AlSb (F-43m), (110) surface, 8.8 Å film by DFT-r2SCAN => mean distance to the nearest neighbour 2.659 Å, distance between the film's outermost nuclei 7.115 Å, shortest distance between two atoms 2.647 Å
Ni<sub>3</sub>Sn<sub>3</sub>Bi (010) (Cm), d<sub>slab</sub> = 8.2 Å by DFT-r2SCAN => mean distance to the nearest neighbour 2.566 Å, distance between the film's outermost nuclei 6.543 Å, shortest distance between two atoms 2.525 Å
rock salt tin telluride (001), d<sub>slab</sub> = 12.8 Å by DFT-PBE => mean distance to the nearest neighbour 2.986 Å, distance between the film's outermost nuclei 9.714 Å, shortest distance between two atoms 2.972 Å
SrBi<sub>2</sub>O<sub>4</sub> (C2/m), two-dimensional crystal, 2L by PBE+D3(BJ) => mean distance to the nearest neighbour 2.150 Å, height between the outermost atoms 16.39 Å, mean spacing of the layers 9.597 Å
WPb2 (P6222), (0001) surface, 12.7 Å film by DFT-PBE => mean distance to the nearest neighbour 2.909 Å, distance between the film's outermost nuclei 10.77 Å, shortest distance between two atoms 2.721 Å
wurtzite zinc oxide (10-10), d<sub>slab</sub> = 5.7 Å by DFT-PBE => mean distance to the nearest neighbour 1.893 Å, distance between the film's outermost nuclei 3.828 Å, shortest distance between two atoms 1.871 Å
Fe<sub>5</sub>Ni (100) (Cmmm), d<sub>slab</sub> = 8.1 Å by DFT-PBE => mean distance to the nearest neighbour 2.437 Å, distance between the film's outermost nuclei 6.027 Å, shortest distance between two atoms 2.394 Å
iron palladium (FePd) (R-3m), (11-20) facet, d<sub>slab</sub> = 8.0 Å by DFT-PBEsol => mean distance to the nearest neighbour 2.532 Å, distance between the film's outermost nuclei 6.714 Å, shortest distance between two atoms 2.418 Å
Heusler LiAg<sub>2</sub>Sn (110) (Fm-3m), d<sub>slab</sub> = 9.3 Å by DFT-PBEsol => mean distance to the nearest neighbour 2.774 Å, distance between the film's outermost nuclei 7.702 Å, shortest distance between two atoms 2.754 Å
AuCuSn<sub>8</sub> (100) (C222), d<sub>slab</sub> = 6.4 Å by DFT-PBEsol => mean distance to the nearest neighbour 2.627 Å, distance between the film's outermost nuclei 4.644 Å, shortest distance between two atoms 2.560 Å
zinc-blende CdTe (F-43m), (110) surface, 13.6 Å film by DFT (LDA) => mean distance to the nearest neighbour 2.751 Å, distance between the film's outermost nuclei 11.83 Å, shortest distance between two atoms 2.734 Å
Nb2W (Fmmm), (001) surface, 6.9 Å film by DFT-PBEsol => mean distance to the nearest neighbour 2.733 Å, distance between the film's outermost nuclei 4.425 Å, shortest distance between two atoms 2.733 Å
molybdenum diphosphide (MoP<sub>2</sub>) (Cmc2<sub>1</sub>), (100) facet, d<sub>slab</sub> = 9.4 Å by DFT-PBEsol => mean distance to the nearest neighbour 2.261 Å, distance between the film's outermost nuclei 8.058 Å, shortest distance between two atoms 2.174 Å
PdNi3, (110) film, about 8 Å thick ({111} on the underlying cubic axes), with Au for the outermost Pd by DFT-PBEsol => mean distance to the nearest neighbour 2.444 Å, height between the outermost atoms 6.652 Å, distance from a replaced site to the nearest atom of the rest of the film 2.556 Å
dinickel boride (Ni<sub>2</sub>B) (I4/mcm), (101) facet, d<sub>slab</sub> = 8.0 Å by DFT-PBEsol => mean distance to the nearest neighbour 2.036 Å, distance between the film's outermost nuclei 6.743 Å, shortest distance between two atoms 1.992 Å
copper(II) selenide (CuSe) (P6<sub>3</sub>/mmc), (10-10) facet, d<sub>slab</sub> = 13.4 Å by DFT-PBE => mean distance to the nearest neighbour 2.561 Å, distance between the film's outermost nuclei 12.36 Å, shortest distance between two atoms 2.527 Å
Ti<sub>2</sub>GeSi<sub>3</sub> (010) (P2/c), d<sub>slab</sub> = 8.3 Å by DFT-PBEsol => mean distance to the nearest neighbour 2.526 Å, distance between the film's outermost nuclei 7.342 Å, shortest distance between two atoms 2.503 Å
Ga<sub>4</sub>AlP<sub>5</sub> (100) (I-4), d<sub>slab</sub> = 8.7 Å by DFT-PBE => mean distance to the nearest neighbour 2.383 Å, distance between the film's outermost nuclei 8.992 Å, shortest distance between two atoms 2.278 Å
Nb<sub>2</sub>W<sub>2</sub>MoS<sub>10</sub> (Cm), two-dimensional crystal, 2L by r2SCAN+D3(BJ) => mean distance to the nearest neighbour 2.411 Å, height between the outermost atoms 9.178 Å, mean spacing of the layers 6.047 Å
vulcanite (copper monotelluride) (Pmmn), two-dimensional crystal, 4L by PBE+D3(BJ) => mean distance to the nearest neighbour 2.597 Å, height between the outermost atoms 24.45 Å, mean spacing of the layers 6.838 Å
Y<sub>2</sub>PtZn (110) (P4/mmm), d<sub>slab</sub> = 5.0 Å by DFT-PBE => mean distance to the nearest neighbour 2.858 Å, distance between the film's outermost nuclei 2.535 Å, shortest distance between two atoms 2.798 Å
Ti<sub>2</sub>PtPdSi<sub>2</sub> (100) (Pmn2<sub>1</sub>), d<sub>slab</sub> = 3.8 Å by DFT-r2SCAN => mean distance to the nearest neighbour 2.495 Å, distance between the film's outermost nuclei 2.739 Å, shortest distance between two atoms 2.425 Å
Hf<sub>2</sub>ZrSe<sub>6</sub> (C2/m), two-dimensional crystal, 2L by PBE+D3(BJ) => mean distance to the nearest neighbour 2.673 Å, height between the outermost atoms 9.272 Å, mean spacing of the layers 6.088 Å
BaLa<sub>2</sub>HfO<sub>6</sub> (001) (P2<sub>1</sub>/c), d<sub>slab</sub> = 8.7 Å by DFT-PBEsol => mean distance to the nearest neighbour 2.171 Å, distance between the film's outermost nuclei 8.013 Å, shortest distance between two atoms 2.008 Å
WTiC<sub>2</sub> (11-20) (P-6m2), d<sub>slab</sub> = 3.6 Å by DFT-PBEsol => mean distance to the nearest neighbour 2.025 Å, distance between the film's outermost nuclei 2.919 Å, shortest distance between two atoms 1.930 Å
InGa4P5 (R3m), (11-20) surface, 3.9 Å film by DFT-PBEsol => mean distance to the nearest neighbour 2.309 Å, distance between the film's outermost nuclei 2.755 Å, shortest distance between two atoms 2.283 Å
MnP-type IrSi (Pnma), (001) surface, 12.5 Å film by DFT-PBEsol => mean distance to the nearest neighbour 2.394 Å, distance between the film's outermost nuclei 11.38 Å, shortest distance between two atoms 2.377 Å
Y<sub>2</sub>Sc<sub>2</sub>AlPN<sub>4</sub> (010) (Imm2), d<sub>slab</sub> = 9.1 Å by DFT-PBEsol => mean distance to the nearest neighbour 2.174 Å, distance between the film's outermost nuclei 7.725 Å, shortest distance between two atoms 1.959 Å
HfPdBi (110) (I4mm), d<sub>slab</sub> = 14.3 Å by DFT-PBE => mean distance to the nearest neighbour 2.837 Å, distance between the film's outermost nuclei 12.29 Å, shortest distance between two atoms 2.616 Å
ZrTiGe<sub>2</sub> (11-20) (R-3m), d<sub>slab</sub> = 5.7 Å by DFT-PBE => mean distance to the nearest neighbour 2.586 Å, distance between the film's outermost nuclei 4.237 Å, shortest distance between two atoms 2.491 Å
ZnBi (010) (Pbca), d<sub>slab</sub> = 7.9 Å by DFT-PBEsol => mean distance to the nearest neighbour 2.704 Å, distance between the film's outermost nuclei 5.690 Å, shortest distance between two atoms 2.629 Å
nickel subsulfide (Ni<sub>3</sub>S<sub>2</sub>) (R32), (0001) facet, d<sub>slab</sub> = 9.3 Å by DFT-PBEsol => mean distance to the nearest neighbour 2.191 Å, distance between the film's outermost nuclei 8.209 Å, shortest distance between two atoms 2.149 Å